compound & system & method & remark & result \\
\hline
clean W(110) surface & reaction Hf(NMe2)4 → C8H23HfN4* + H* (by C-H scission; Hf(NMe2)4 = tetrakis(dimethylamido)hafnium) at a full inhibitor layer of phenylphosphonic acid (bound by PhPO3H2 → PC6H6O3* + ½ H2; 2.0 per nm²), less one molecule per cell,, 1.48 nm² surface unit cell, gas-phase pressure of 10 Pa & transition-state theory on rev-vdW-DF2//r²SCAN+rVV10 & not checked against measurements; assumes that the H is carried off; with estimated vibrations & log10(r$_{net}$ / s⁻¹) per site at 150 °C, competing reactions neglected 4.1; log10(r$_{net}$ / s⁻¹) per site at 250 °C, competing reactions neglected 4.1; log10(r$_{net}$ / s⁻¹) per site at 350 °C, competing reactions neglected 4.0 \\
bare amorphous HfO2 & reaction [C4H9S]* + Ru(tmm)(CO)3 → [C4H9S]Ru(tmm)(CO)2* + CO (Ru(tmm)(CO)3 = tricarbonyl(trimethylenemethane)ruthenium) at a full inhibitor layer of butanethiol (bound by BuSH → C4H9S* + H*; 0.8 per nm²), 1.19 nm² cell & ωB97M-V//r²SCAN+rVV10 & not checked against measurements; one patch of a glass that a learned potential made & ΔE, separated reactants → adsorbed products -0.67 eV; overall energy change of reaction from isolated reactants to isolated products -0.40 eV \\
clean TiN(100) surface & Mo(CO)6 adsorbed on a full inhibitor layer of benzotriazole (bound by benzotriazole → C6H4N3* + ½ H2; 5.0 per nm²), less one molecule per cell,, surface cell area 1.78 nm² & optB88-vdW//r²SCAN+rVV10 & not checked against measurements & E$_{ads}$ of the molecule (negative = bound) -0.50 eV \\
a-SiO$_{2}$ (4.1 OH/nm²) & reaction O-[C3H9Si]* + NiCp2 → O-Ni(C5H5)* + [C3H9Si]C5H5 (NiCp2 = bis(cyclopentadienyl)nickel) at a full inhibitor layer of (dimethylamino)trimethylsilane (bound by SiMe3(NMe2) + H* → SiC3H9* + C2H7N; 2.8 per nm²), less one molecule per cell,, 1.45 nm² surface unit cell, gas-phase pressure of 10 Pa & transition-state theory on rev-vdW-DF2//r²SCAN+rVV10 & not checked against measurements; a higher saddle may lie on the way; an unconfirmed saddle; includes a rearrangement of the surface; one patch of a glass that a learned potential made; the slab has a lower form; with estimated vibrations & log10(r$_{net}$ / s⁻¹) per site at 150 °C, competing reactions neglected -34.5; log10(r$_{net}$ / s⁻¹) per site at 250 °C, competing reactions neglected -28.0; log10(r$_{net}$ / s⁻¹) per site at 350 °C, competing reactions neglected -23.6 \\
clean Ru(0001) surface & reaction [C4H10O3P]H* + HfCl4 → [C4H10O3P]HfCl3* + HCl at a full inhibitor layer of butylphosphonic acid (bound by BuPO3H2 → PC4H10O3* + ½ H2; 5.7 per nm²), less one molecule per cell,, surface cell area 1.57 nm² & rev-vdW-DF2//r²SCAN+rVV10 & not checked against measurements; a higher saddle may lie on the way; the reference layer relaxed to a lower form; the top may be a constrained point on the way into the layer & transition-state energy referenced to the reactants at infinite separation 1.11 eV \\